[r2SCAN] zircon (ZrSiO4), silicon monovacancy, net spin 1 μB at charge -1 and 0 μB at charge -2, in a metastable form at charge -2 (remark: one charge is never the lowest (negative U); this method missed its lab check): transition level above valence band (-1/-2) = 2.68 eV, transition level below conduction band (-1/-2) = 2.56 eV
[DD-RSH-CAM] alpha-BeO, bromine-for-oxygen substitution (remark: the host's gap may be too wide; this method missed its lab check): transition level above valence band (+1/-1) = 9.76 eV, transition level below conduction band (+1/-1) = 1.90 eV
[HSE06] 3C-SiC, oxygen–vacancy complex (O_C–V_Si), in its lowest form at each charge (remark: the spin is unsure; not checked against measurements): transition level above valence band (0/-1) = 2.18 eV, pressure coefficient of the transition level's height above the valence band (0/-1) = 4 meV/GPa, pressure coefficient of the transition level's depth below the conduction band (0/-1) = -6 meV/GPa
[HSE06] tantalum ad-atom on a single freestanding sheet of 2H-phase WS2 (remark: such values missed their lab check): transition level above valence band (+2/+1) = -0.27 eV, transition level below conduction band (+2/+1) = 2.63 eV, transition level relative to the vacuum level (+2/+1) = -6.38 eV
[r2SCAN] ferroelectric orthorhombic HfO2, nitrogen-for-oxygen substitution, on the O site with 3 Hf neighbours at a mean 2.10 Å, net spin 1 μB at charge +2 and 0 μB at charge +1, in a metastable form at charge +1 (remark: this method missed its lab check): transition level above valence band (+2/+1) = 1.30 eV, transition level below conduction band (+2/+1) = 3.64 eV
[HSE06] rhombohedral YOF (R-3m, rhombohedral), arsenic-for-oxygen substitution (remark: the host's gap may be too narrow; not checked against measurements): transition level above valence band (+5/+3) = 2.69 eV, transition level below conduction band (+5/+3) = 3.95 eV, transition level above valence band (+3/+1) = 3.11 eV, transition level below conduction band (+3/+1) = 3.53 eV
[r2SCAN+rVV10] freestanding 1T-SnS2 monolayer with one Ni adatom (remark: at one charge the adatom has sunk in, nearly as a split interstitial; such values missed their lab check): transition level above valence band (+2/+1) = -0.48 eV, transition level below conduction band (+2/+1) = 2.43 eV, transition level relative to the vacuum level (+2/+1) = -7.59 eV
[DD-r2SCAN] α-quartz SiO2, magnesium–phosphorus complex (Mg_Si–P_Si), net spin 1 μB at charge 0 and 0 μB at charge -1: transition level above valence band (0/-1) = 4.05 eV, transition level below conduction band (0/-1) = 6.53 eV
[r2SCAN+rVV10] Nb on Mo's site beside O on Te's site in free-standing monolayer 2H-MoTe2 (remark: such values missed their lab check): transition level above valence band (0/-1) = 0.45 eV, transition level below conduction band (0/-1) = 0.73 eV, transition level relative to the vacuum level (0/-1) = -4.63 eV
[PBEsol on r2SCAN geometries] an extra Mg atom in amorphous Zn2SiO4, mean over cells' lowest sites (remark: not checked against measurements; a learned potential made the glass; charge or spin leaves the guest in some cells; a charge between them is left out, as it didn't stay on the guest): transition level above valence band (+2/0) = 2.01 eV
[DD-RSH-CAM + a hydrogenic model with r2SCAN's band mass] InAl3As4 (P-43m), Mg on In's site, an ordered alloy (remark: this method missed its lab check): transition level above valence band (0/-1) = 0.09 eV, transition level below conduction band (0/-1) = 2.17 eV
[r2SCAN] bixbyite In2O3 (Ia-3, cubic), hafnium–oxygen complex (Hf_In–O_i), in its lowest form at each charge (remark: the pair may not be bound; one charge would lose its carrier to a band; not checked against measurements): transition level above valence band (+2/+1) = -0.33 eV, pressure coefficient of the transition level's height above the valence band (+2/+1) = -15 meV/GPa, pressure coefficient of the transition level's depth below the conduction band (+2/+1) = 49 meV/GPa
[HSE06] orthorhombic Si2CN4 (Aea2, orthorhombic), indium-for-carbon substitution (remark: the host's gap may be too narrow; not checked against measurements): transition level above valence band (+2/+1) = 0.94 eV, transition level below conduction band (+2/+1) = 4.84 eV
[r2SCAN with HSE06 band edges] B-Nb2O5 (C2/c, monoclinic), bromine-for-oxygen substitution, on the 4e site with 2 Nb neighbours at a mean 1.93 Å (remark: an unsure finite-size correction; the host's gap is unsure; this method missed its lab check): transition level above valence band (+7/+1) = 1.22 eV, transition level below conduction band (+7/+1) = 2.84 eV
[HSE06] Zn4SeS3 (P-43m), N on Se's site, an ordered alloy (remark: not converged with the cell's size; a lower state may be missing; a charge may not be stable; the host's gap may be too narrow; not checked against measurements): transition level above valence band (+1/0) = 0.05 eV, transition level below conduction band (+1/0) = 2.99 eV
[HSE06] AlN, nitrogen interstitial, net spin 0 μB at charge +3 and 1 μB at charge +2: transition level above valence band (+3/+2) = 0.16 eV, transition level below conduction band (+3/+2) = 5.44 eV
[HSE06] rhombohedral AlLaO3 (R-3c, rhombohedral), lithium-for-lanthanum substitution (remark: r2SCAN misplaces the host's 4f levels; the host's gap may be too narrow): transition level above valence band (0/-2) = 0.74 eV, transition level below conduction band (0/-2) = 4.74 eV
[DD-PBE0 on r2SCAN geometries] interstitially incorporated Ir in amorphous InGaZnO4, mean over cells' lowest sites (remark: not checked against measurements; a learned potential made the glass; charge or spin leaves the guest in some cells; an electronic state is unsure; a charge between them is left out, as it didn't stay on the guest): transition level above valence band (+3/-1) = 2.92 eV
[HSE06] monoclinic ordered Ga0.125Al0.875N (Cm, monoclinic), calcium-for-gallium substitution, an ordered alloy (remark: a lower state may be missing; the host's gap may be too narrow; not checked against measurements): transition level above valence band (+1/0) = 0.39 eV, transition level below conduction band (+1/0) = 4.84 eV, transition level above valence band (0/-1) = 1.02 eV, transition level below conduction band (0/-1) = 4.21 eV
[DD-PBE0 on r2SCAN geometries] one excess Mn atom in methyl-terminated silicate glass (SiCOH) having 2 methyl groups per 3 Si atoms, mean over cells' lowest sites (remark: not checked against measurements; the glass is a bond-switching model): transition level above valence band (+2/0) = 5.51 eV
[r2SCAN+rVV10 on r2SCAN geometries] interstitially incorporated Rh in amorphous SrTiO3, mean over cells' lowest sites (remark: not checked against measurements; a learned potential made the glass): transition level above valence band (+3/+2) = 1.25 eV, transition level above valence band (+2/+1) = 1.51 eV, transition level above valence band (+1/-1) = 2.72 eV
[PBEsol on r2SCAN geometries] interstitial Ir atom in phosphosilicate glass with P/Si ratio 1/8, mean over cells' lowest sites (remark: not checked against measurements; the glass is a bond-switching model; inside a band): transition level above valence band (+3/+2) = -0.64 eV
[r2SCAN with HSE06 band edges] cubic ordered Mg0.125Zn0.875Se (F-43m, cubic), ruthenium-for-magnesium substitution, an ordered alloy (remark: less sure for a partly filled d or f shell; the host's gap may be too narrow): transition level above valence band (+2/+1) = 0.65 eV, transition level below conduction band (+2/+1) = 1.85 eV, transition level above valence band (+1/0) = 1.21 eV, transition level below conduction band (+1/0) = 1.28 eV, transition level above valence band (0/-1) = 1.92 eV, transition level below conduction band (0/-1) = 0.58 eV
[HSE06 on r2SCAN geometries] interstitially incorporated Co in amorphous Ge2As3Se5, mean over cells' lowest sites (remark: not checked against measurements; a learned potential made the glass; the guest binds to a flaw of the glass in some cells): transition level above valence band (+2/+1) = 0.09 eV, transition level above valence band (+1/-1) = 1.05 eV